Simulation summary

| Compound | Space group | System | Functional | Remark | Result |
|---|---|---|---|---|---|
| F⁻-promoted Si–O bond hydrolysis of the SiO₂ cluster model SiF₃-OSi(OH)₃ in water | - | 3 additional explicit water molecules, 1 M etchant, associative mechanism | ωB97M-V/SMD//B3LYP-D4 | this method missed its lab check | product-complex free energy at 25 °C, referenced to the free reactants -19.9 kJ/mol |
| a free-standing (110) film of 4 cation layers cut from rutile (P42/mnm) GeO2 | - | 2×1 cell, with 2 NH3 taken up on each face per 36 Å² cell | r²SCAN on r²SCAN+rVV10 geometries | not checked against measurements; sensitive to the arrangement of H | absolute electrostatic potential energy difference between the vacuum regions on either side of the slab 0.00 eV |
| dissociation of adsorbed AlH₃(N(CH₃)₃) into adsorbed AlH₂(N(CH₃)₃) and an adsorbed H atom on the Al-terminated (10-11) surface of Ni₂Al₃ | - | - | harmonic transition-state theory on optB88-vdW//rev-vdW-DF2 | the same calculation in rev-vdW-DF2 missed its lab check on barriers | log10 of the rate constant of the forward reaction in s⁻¹ at 200 °C 9.1; log10 of the rate constant of the forward reaction in s⁻¹ at 300 °C 9.9; log10 of the rate constant of the forward reaction in s⁻¹ at 400 °C 10.5; log₁₀(k_−1/s⁻¹), reverse step, per site with θ = 1 for each reacting adsorbate, T = 300 °C 9.6; log₁₀ of the surface reaction probability per collision from the gas phase at 300 °C 0.0 |
| H-passivated Ge(111) surface with one H bonded to each top-layer Ge | - | band of the symmetric C-H stretch of CH3 bonded to N (6 modes per cell) at the reacting site after the step Ge-H* + Hf(NMe2)4 → Ge-Hf(NMe2)3* + HNMe2, lateral cell size 1.2 nm² | r²SCAN+rVV10 | not checked against measurements; the product may have lower forms | infrared intensity per cell for polarization perpendicular to the surface 69 km/mol |
| reaction CH* → C* + H* on Co/Si-terminated CoSi(100) precovered with 15.4 Si per nm² | - | simulation cell of 1.17 nm² in the surface plane | harmonic transition-state theory on rev-vdW-DF2 | this method missed its lab check on clean surfaces' barriers | log10 of the rate constant of the forward reaction in s⁻¹ at 200 °C -7.5; log10 of the rate constant of the forward reaction in s⁻¹ at 300 °C -3.8; log10 of the rate constant of the forward reaction in s⁻¹ at 400 °C -1.2 |
| CH₂C(CH₂)NCCH₂ on the mixed cobalt/silicon-terminated CoSi₂ (110) surface | - | - | r²SCAN+rVV10//rev-vdW-DF2 | the same calculation in rev-vdW-DF2 missed its lab check | formation energy relative to CH₄(g), NH₃(g) and H₂(g) 5.40 eV |
| surface reaction HCOOH_ads → HCOO_ads + H_ads on Ir(111) with 3.9 × 10¹⁴ cm⁻² of preadsorbed CO | - | simulation cell of 1.03 nm² in the surface plane | RPBE//rev-vdW-DF2 | the reactant is unbound in this method, so this means little | barrier height from the adsorbed reactant to the transition state 0.52 eV |
| rhombohedral perovskite LaAlO₃ | - | Clᵢ defect | HSE06 | a lower state may be missing; the guest may have taken a host atom's site; this method missed its lab check | lowest stable defect charge state -1 e |
| non-crystalline In–Ga–Zn oxide with [In]:[Ga]:[Zn] = 1:1:2 | - | In atom (bonded to 5 O at 2.06 to 2.41 Å), quenched structure 8, no defects | LAK on r²SCAN geometries | such values missed their lab check, which had only other elements; a learned potential made the glass | ¹¹⁵In NMR quadrupolar coupling parameter C_Q -215 MHz |
| clean InN(0001)-2×2 with In adatoms | - | reaction InCH3(g) → InCH3* (adsorption of a growth species), 1.30 nm² cell | rev-vdW-DF2//r²SCAN+rVV10 | not checked against measurements; its electronic state is in doubt | E_ads (negative for exothermic adsorption) -2.38 eV |
| SiO₂ on the (001) surface of Si₀.₅Ge₀.₅ constrained in plane to the silicon lattice | - | O atom (bonded to 2 Si at 1.63 to 1.64 Å with an angle of 134°; 4.0 Å from the defect's centre; 2.6 Å into the amorphous SiO2 from the interface) at an O vacancy (charge 0; 5.6 Å into the amorphous SiO2 from the interface) in a stack | HSE06 ΔSCF | atoms' shifts narrowly missed their lab check; one small model of the interface; the alloy is an ordered stand-in | O 1s chemical shift relative to the same atom in the absence of the defect 0.05 eV |
| 4H-SiC | - | v_Si-Al_Si associate, first defect on the hexagonal (h) and second on the cubic (k) Si site, net magnetic moment 3 μB when the charge is -2 and 2 μB when it is -3 | r²SCAN | the spin is unsure; the pair isn't bound at some charges; this method missed its lab check | ε(3-/2-) − Ev 2.34 eV; Ec − ε(3-/2-) 0.26 eV |
| monoclinic HfO₂ | - | Y_Hf-W_Hf associate, charge 0, spin 1/2, about C1 symmetry, nucleus: O with 1 W at 1.93 Å and 2 Hf at 2.16 to 2.17 Å, 1.93 Å from the atom with the most spin | r²SCAN on HSE06 geometries | in a test radical the isotropic part was over 25% off the all-electron value | a_iso(¹⁷O) -0.01 MHz; A_dip(¹⁷O) (A∥ = A_iso + 2A_dip) -5.34 MHz |
| product complex of the gas-phase abstraction Ru(chd)(CO)3 + O → Ru(cyclo[CH2CHCHCHCHCH])(CO)3 + OH | - | triplet; chd: 1,3-cyclohexadiene | ωB97M-V//ωB97X-D3(BJ) (ωB97X-V for some structures) | not checked against measurements | relative enthalpy ΔH at 298 K (isolated reactants taken as zero) -227.7 kJ/mol |
| amorphous indium-gallium oxide (3:1 In:Ga) | - | In atom (bonded to 5 O; 2.98 Å from the defect) at interstitial H (charge +1; as a hydroxyl; nearest metals Ga at 2.2 Å, In at 2.6 Å, In at 3.0 Å, Ga at 3.1 Å and In at 3.2 Å) | LAK on r²SCAN geometries | such values missed their lab check, which had only other elements; a learned potential made the glass | ¹¹⁵In NMR quadrupolar coupling parameter C_Q 187 MHz |
| single niobium adatom at a close-packed step of V(110) | - | - | PBEsol | the same calculation in r2SCAN+rVV10 missed its lab check on barriers | upper-terrace surface diffusion activation energy, hop mechanism 0.140 eV; hopping activation energy along the base of the step 0.193 eV; E_hop for descent over the step (from the upper edge) 1.374 eV; step-edge (Ehrlich–Schwoebel) barrier for interlayer hopping, descent saddle minus terrace saddle 1.235 eV; step-edge exchange barrier for downward transport, referenced to the adatom at the upper edge 0.121 eV; Ehrlich–Schwöbel barrier via atomic exchange (saddle-point energy at the step minus that on the terrace) -0.018 eV |
| (101) surface of α-cristobalite SiO₂ with 4.9 Q³ silanols/nm² | - | band of the Si-O stretch of OH bonded to Si (mixed with the bend of OH bonded to Si; the lower in wavenumber of 2 such; 2 modes per cell) at the reacting site after the step O-SiH2I* + H2O → O-SiH2(OH)* + HI (earlier: SiH2I2 binds at O-H and loses I as HI), lateral cell size 1.6 nm² | r²SCAN+rVV10 | such values missed their lab check in r2SCAN+rVV10; the product may have lower forms | intensity-weighted band centre (harmonic) 889 cm-1 |
| M-phase (P21/c) ZrO₂ (001) film with 6 layers of metal ions and vacuum on both sides | - | 2×1 cell, bare faces, 2 lanthanum in place of zirconium and 1 oxygen vacancy per 54 Å² cell, dopants in the first cation layer from the surface | one-shot HSE06 on r²SCAN+rVV10 orbitals and geometries | the same calculation in r2SCAN+rVV10 missed its lab check; includes a lasting rearrangement of the host; the doped film is only metastable with the dopants in the middle | segregation energy E_seg relative to the centre of the film (negative if favourable) -1.032 eV per La |
| ZrO₂(-111) (monoclinic, hydroxylated, bridging OH at 4.5 nm⁻²) | - | F atom (bonded to N; one of 3 alike) of intact adsorbed NF3, adsorbed at a surface density of 0.75 × 10¹⁴ per cm² | PBEsol ΔSCF on r²SCAN+rVV10 geometries | not checked against measurements; at best metastable, as a reacted form is lower; less sure, as electrons probably drifted into a level that the hole pulls down | F 1s XPS chemical shift referenced to the F atom bonded to N in the free NF₃ molecule -1.55 eV |
| P substituting for Mo at the coincidence interface of tetragonal MoSi2(110) with N-terminated WC-type TaN(0001) | - | substituting for Mo on the interface plane, one solute atom per 0.71 nm², matched at 4:9 surface cells, rotated by 0.1°, TaN strained by 2.8% and 2.5% | r²SCAN | not checked against measurements; an idealized interface, with no sites tried inside the TaN; the solute relaxes over 1 Å off that site | energy of the segregated solute minus that of the solute on a substitutional site in bulk MoSi₂ -5.42 eV |
| GaN/SiO₂ heterostructure formed on the polar surfaces of GaN | - | O atom (bonded to 2 Si at 1.57 to 1.68 Å with an angle of 132°; 2.9 Å from the defect's centre; 3.2 Å into the amorphous SiO2 from the interface at the Ga face (0001) of GaN) at an O vacancy (charge +2; 0.7 Å into the amorphous SiO2 from the interface at the Ga face (0001) of GaN) in a stack | PBEsol ΔSCF on HSE06 geometries | atoms' shifts narrowly missed their lab check; one small model of the interface | ΔEB(O 1s) referenced to the average line position inside the a-SiO₂ layer without the defect 1.88 eV; initial-state part of ΔEB(O 1s) w.r.t. the mean EB of interior sites in amorphous SiO₂ with the defect absent 2.23 eV; final-state relaxation component of the oxygen 1s photoemission shift from the average line inside the amorphous SiO₂ before the defect is introduced -0.35 eV |
| amorphous indium-zinc oxide (1:5 In:Zn) | - | Zn atom (bonded to 4 O at 1.93 to 2.20 Å), quenched structure 5, no defects | LAK on r²SCAN geometries | such values missed their lab check; a learned potential made the glass; the sign means little, as η is near 1 | ⁶⁷Zn NMR quadrupolar coupling parameter C_Q 28.3 MHz |
| V-doped Si₃Ge (P-4m2, 2.08% of Si sites substituted, 7.5×10²⁰ cm⁻³) | - | ordered alloy, periodic neutral dopants, 2Si+2Ge neighbor site, undoped r2SCAN lattice parameters, site sym. mm2, w/o SOC | LAK on r²SCAN geometries | not checked against measurements; another form is close in energy, and other methods may prefer it | average energy of the spin-minority V d-derived level within the conduction band, referenced to the valence-band maximum 1.70 eV; minority-spin V d resonant band minimum in the conduction band relative to the VBM 1.00 eV; top of the minority-spin-channel V d band inside the conduction band, referenced to the VBM 2.67 eV; fractional occupation of the conduction-band V d level in the minority spin channel 0.0 %; V weight of the minority-spin V d level in the CB 52 % |
| gas-phase dissociative ionization e⁻ + In(iPr)2 → In(iPr) + iPr⁺ + 2 e⁻ | - | - | CCSD(T)//ωB97X-D3(BJ) | not checked against measurements | thermochemical reaction threshold ΔE(0 K) 8.19 eV |
| TiSi₂ | Cmcm, #63 | vacancy-assisted Pt migration, on the Si site, paired with a V_Si, axes a < c < b | RPBE on r²SCAN geometries | not checked against measurements | solute–vacancy binding energy (positive = attractive) -0.18 eV |
| WF₆(g) + 3/2 SiH₂Cl₂(g) → W(s) + 3/2 SiF₄(g) + 3 HCl(g) | - | - | CCSD(T) with measured sublimation enthalpies | - | heat of reaction at 298 K (ΔH) -4.12 eV |
| H_i near the HfO₂/SiO₂/Si₀.₇₅Ge₀.₂₅(001) interface (Si₀.₇₅Ge₀.₂₅ strained to Si) | - | 0.1 Å into the Si0.75Ge0.25 from interface 1, the upper (001) face of Si0.75Ge0.25 against SiO2, bonded to 1 Ge + 1 Si at charge +1, bonded to 1 Si at charge -1 | r²SCAN | one site in one model; the same calculation in HSE06 missed its lab check | ε(+1/0) − E_VBM, Si₀.₇₅Ge₀.₂₅ 0.25 eV; ε(0/-1) − E_VBM, Si₀.₇₅Ge₀.₂₅ 0.47 eV |
| amorphous indium-zinc oxide (2:1 In:Zn) | - | O atom (bonded to 4 In; 2.99 Å from the defect) at an O vacancy holding two H (charge +2; as one H on metal and a hydroxyl; the missing O was bonded to 3 In and 1 Zn; nearest metals In at 2.1 Å, In at 2.1 Å, In at 2.6 Å, Zn at 2.9 Å and In at 3.2 Å) | LAK on r²SCAN geometries | such values missed their lab check; a learned potential made the glass | C_Q (e²qQ/h) of ¹⁷O 1.47 MHz |
| reaction of adsorbed H₂O with adsorbed oxygen to form 2 adsorbed OH on Mo(110) carrying 8.0 preadsorbed O atoms per nm² | - | simulation cell of 1.12 nm² in the surface plane | RPBE//rev-vdW-DF2 | the layer rearranges into a higher form than its reference, and a lower one may exist | E_act vs. separately adsorbed reactants 0.65 eV; reverse activation barrier from the separately adsorbed products 0.70 eV; ETS(covered) − ETS(clean), both relative to the gas phase 0.77 eV |
| non-crystalline In–Ga–Zn oxide with [In]:[Ga]:[Zn] = 2:1:1 | - | O atom (bonded to 1 In, 2 Ga and 1 Zn; 2.76 Å from the defect) at an O vacancy holding one H (charge -1; as H on metal; the missing O was bonded to 2 In and 1 Ga; nearest metals In at 2.0 Å, In at 2.1 Å, Ga at 2.1 Å, Zn at 2.7 Å and Zn at 3.2 Å) | LAK on r²SCAN geometries | such values missed their lab check; a learned potential made the glass; it may ionize in a larger cell; metals trap two of the electrons, and in HSE06 such forms are almost never as stable as charge +1 | C_Q (e²qQ/h) of ¹⁷O -2.61 MHz |
| NH₂/NH-terminated β-Si₃N₄(0001) (6.0 NH₂ nm⁻², 6.0 NH nm⁻²) | - | band of the wag of NH2 bonded to Hf and Si (one mode per cell) at the reacting site before the step N-Hf(NH2)(NMe2)2* + NH3 → N-Hf(NH2)2(NMe2)* + HNMe2 (earlier: Hf(NMe2)4 binds at N-H and loses NMe2 as HNMe2, then NH3 replaces the grafted group's NMe2 with NH2, releasing HNMe2), lateral cell size 1.5 nm² | PBEsol | not checked against measurements | infrared intensity per cell for polarization perpendicular to the surface 23 km/mol |
| amorphous Al₂O₃ with 7.2 OH groups/nm² | - | surface Al atom (bonded to 5 O, and to O of the adsorbate; 2.0 Å below the adsorbate-free surface's top heavy atom) beside intact adsorbed Ti(OiPr)4, adsorbed at a surface density of 0.45 × 10¹⁴ per cm² | PBEsol ΔSCF on r²SCAN+rVV10 geometries | its lab check passed, but had no case like this; one small patch, and a learned potential made the glass; the surface is metastable, as it has a lower form; its calibration, in a metal, may not carry over; a bond of the surface opens | Al 2p3/2 core-level binding energy (CLBE, from the surface's pre-adsorption vacuum level, aligned to one measured peak) 79.50 eV |